Sr2NiPoO6 (C2/m) by r2SCAN+U shifted to the HSE06 gap → refractive index n at 23° from [100] (λ = 589 nm) 2.51, 589 nm refractive index along an indicatrix axis inclined at 51° to b 2.53, n(589 nm) at 44° from c 2.59
monoclinic Ga2TeS2 (Cc) by r2SCAN+rVV10 shifted to the HSE06 gap → refractive index n at 9° from [100] (λ = 589 nm) 2.70, refractive index for 589 nm light polarised parallel to the b-axis 2.73, refractive index at 589 nm for light polarized nearly perpendicular to the ab plane 2.79
K3TlPu2S6 (C2/m) by r2SCAN+rVV10 shifted to the HSE06 gap → refractive index n at 8° from [100] (λ = 589 nm) 2.35, refractive index at 589 nm for light polarized nearly perpendicular to the ab plane 2.37, refractive index for 589 nm light polarised parallel to the b-axis 2.47
monoclinic SrGaTaO5 (C2/c) by r2SCAN shifted to the HSE06 gap → principal refractive index at 589 nm (axis close to the bc-plane normal) 1.94, refractive index for 589 nm light polarised parallel to the b-axis 1.94, n(589 nm) at 8° from c 1.96
orthorhombic ZnInON (Pmc2_1) by r2SCAN shifted to the HSE06 gap → refractive index for 589 nm light polarised parallel to the a-axis 2.44, refractive index for 589 nm light polarised parallel to the b-axis 2.42, refractive index n in the crystallographic c direction at λ = 589 nm 2.44
trigonal CaI2 (P-3m1) by r2SCAN shifted to the HSE06 gap + spin-orbit coupling → n_o(589 nm) 2.00, refractive index n in the crystallographic c direction at λ = 589 nm 1.98 [measured: refractive index 1.743 (at 589 nm, in the basal plane), refractive index 1.652 (at 589 nm, along c)]
monoclinic Ti7Cl16 (P2_1/c) by r2SCAN+U shifted to the HSE06 gap → refractive index n in the crystallographic c direction at λ = 589 nm 1.13, refractive index for 589 nm light polarised parallel to the b-axis 1.81, refractive index n at 589 nm for polarisation normal to (100) 1.98
rhombohedral Ag3BiTe3 (R-3) by r2SCAN+rVV10 shifted to the HSE06 gap → n_o(589 nm) 4.69, refractive index n in the crystallographic c direction at λ = 589 nm 5.74